Computed values

* (0001)-oriented AlMg$_{4}$Pt$_{2}$Si surface in No. 187: r2SCAN meta-GGA (remark: on the first side of (0001), next to Mg and Pt) dissociation barrier of adsorbed H$_{2}$ (r2SCAN) 0.74 eV, H$_{2}$ dissociation barrier starting from the gas-phase molecule at the r2SCAN level 0.654 eV, H$_{2}$ dissociated-state energy with the fragments next to each other (r2SCAN meta-GGA) 0.26 eV, DFT-r2SCAN transition-state energy for bond cleavage in H$_{2}$ 0.65 eV
* (010)-oriented CdCu$_{2}$GeSSe$_{3}$ surface in No. 8: r2SCAN meta-GGA (remark: on (010), next to Cu) dissociation barrier of adsorbed H$_{2}$ (r2SCAN) 0.70 eV, H$_{2}$ dissociation barrier starting from the gas-phase molecule at the r2SCAN level 0.617 eV, DFT-r2SCAN transition-state energy for bond cleavage in H$_{2}$ 0.62 eV
* (210)-oriented FeB-type LaSi surface in No. 62: r2SCAN meta-GGA (remark: on (210), next to La and Si) dissociation barrier of adsorbed H$_{2}$ (r2SCAN) 0.07 eV, H$_{2}$ dissociated-state energy with the fragments next to each other (r2SCAN meta-GGA) -0.55 eV, DFT-r2SCAN transition-state energy for bond cleavage in H$_{2}$ -0.09 eV
* (31$\bar{1}$)-oriented Ba$_{2}$O$_{8}$Ti$_{3}$ surface in No. 12: r2SCAN meta-GGA (remark: on (31−1), nearest to O) dissociation barrier of adsorbed H$_{2}$ (r2SCAN) 0.90 eV, H$_{2}$ dissociation barrier starting from the gas-phase molecule at the r2SCAN level 0.801 eV, DFT-r2SCAN transition-state energy for bond cleavage in H$_{2}$ 0.80 eV
* (110)-oriented Ag$_{2}$GaInTe$_{4}$ surface in No. 82: r2SCAN meta-GGA (remark: on (110), next to In and Te) dissociation barrier of adsorbed H$_{2}$ (r2SCAN) 1.11 eV, H$_{2}$ dissociation barrier starting from the gas-phase molecule at the r2SCAN level 1.053 eV, H$_{2}$ dissociated-state energy with the fragments next to each other (r2SCAN meta-GGA) 0.24 eV, DFT-r2SCAN transition-state energy for bond cleavage in H$_{2}$ 1.05 eV
* (0001)-oriented CsO$_{8}$ScW$_{2}$ surface in No. 164: r2SCAN meta-GGA (remark: on (0001), next to Cs, O and W) dissociation barrier of adsorbed H$_{2}$ (r2SCAN) 1.75 eV, H$_{2}$ dissociation barrier starting from the gas-phase molecule at the r2SCAN level 1.689 eV, DFT-r2SCAN transition-state energy for bond cleavage in H$_{2}$ 1.69 eV
* (100)-oriented NTi surface: r2SCAN meta-GGA (remark: on (100), next to N and Ti) dissociation barrier of adsorbed H$_{2}$ (r2SCAN) 0.90 eV, H$_{2}$ dissociation barrier starting from the gas-phase molecule at the r2SCAN level 0.815 eV, H$_{2}$ dissociated-state energy with the fragments next to each other (r2SCAN meta-GGA) 0.74 eV, DFT-r2SCAN transition-state energy for bond cleavage in H$_{2}$ 0.82 eV
* (11$\bar{1}$)-oriented Cs$_{3}$Te$_{3}$Ti surface in No. 12: r2SCAN meta-GGA (remark: on (11−1), next to Ti) dissociation barrier of adsorbed H$_{2}$ (r2SCAN) 0.58 eV, H$_{2}$ dissociation barrier starting from the gas-phase molecule at the r2SCAN level 0.509 eV, DFT-r2SCAN transition-state energy for bond cleavage in H$_{2}$ 0.51 eV
* TiMo8 in I4/mmm, (110) surface: r2SCAN meta-GGA (remark: on the Mo side of (110), next to Mo) dissociation barrier of adsorbed H$_{2}$ (r2SCAN) 0.06 eV, H$_{2}$ dissociated-state energy with the fragments next to each other (r2SCAN meta-GGA) -1.52 eV, DFT-r2SCAN transition-state energy for bond cleavage in H$_{2}$ -0.39 eV
* (130)-oriented AlHf$_{3}$N surface in No. 63: r2SCAN meta-GGA (remark: on (130), next to Hf) dissociation barrier of adsorbed H$_{2}$ (r2SCAN) 0.06 eV, DFT-r2SCAN transition-state energy for bond cleavage in H$_{2}$ -0.48 eV
* Sc4HfN5 in I4/mmm, (110) surface: r2SCAN meta-GGA (remark: on (110), next to Hf and N) dissociation barrier of adsorbed H$_{2}$ (r2SCAN) 0.49 eV, H$_{2}$ dissociation barrier starting from the gas-phase molecule at the r2SCAN level 0.347 eV, H$_{2}$ dissociated-state energy with the fragments next to each other (r2SCAN meta-GGA) -0.12 eV, DFT-r2SCAN transition-state energy for bond cleavage in H$_{2}$ 0.35 eV
* (110)-oriented AgCuGeHgTe$_{4}$ surface in No. 82: r2SCAN meta-GGA (remark: on (110), next to Cu) dissociation barrier of adsorbed H$_{2}$ (r2SCAN) 0.82 eV, H$_{2}$ dissociation barrier starting from the gas-phase molecule at the r2SCAN level 0.704 eV, DFT-r2SCAN transition-state energy for bond cleavage in H$_{2}$ 0.70 eV
* (010)-oriented Cu$_{2}$S$_{3}$SiTeZn surface in No. 8: r2SCAN meta-GGA (remark: on (010), next to S and Zn) dissociation barrier of adsorbed H$_{2}$ (r2SCAN) 0.88 eV, H$_{2}$ dissociation barrier starting from the gas-phase molecule at the r2SCAN level 0.784 eV, DFT-r2SCAN transition-state energy for bond cleavage in H$_{2}$ 0.78 eV
* (112)-oriented B$_{2}$CoW$_{2}$ surface in No. 71: r2SCAN meta-GGA (remark: on (112), next to W) dissociation barrier of adsorbed H$_{2}$ (r2SCAN) 0.07 eV, H$_{2}$ dissociated-state energy with the fragments next to each other (r2SCAN meta-GGA) -0.84 eV, DFT-r2SCAN transition-state energy for bond cleavage in H$_{2}$ -0.53 eV
* (131)-oriented HfN$_{6}$Y$_{5}$ surface in No. 12: r2SCAN meta-GGA (remark: on (131), next to N and Y) dissociation barrier of adsorbed H$_{2}$ (r2SCAN) 0.35 eV, H$_{2}$ dissociation barrier starting from the gas-phase molecule at the r2SCAN level 0.237 eV, H$_{2}$ dissociated-state energy with the fragments next to each other (r2SCAN meta-GGA) -0.17 eV, DFT-r2SCAN transition-state energy for bond cleavage in H$_{2}$ 0.24 eV
* (001)-oriented CoGeLaN surface in No. 129: r2SCAN meta-GGA (remark: on the LaN side of (001), next to La and N) dissociation barrier of adsorbed H$_{2}$ (r2SCAN) 0.07 eV, H$_{2}$ dissociated-state energy with the fragments next to each other (r2SCAN meta-GGA) -0.61 eV, DFT-r2SCAN transition-state energy for bond cleavage in H$_{2}$ -0.04 eV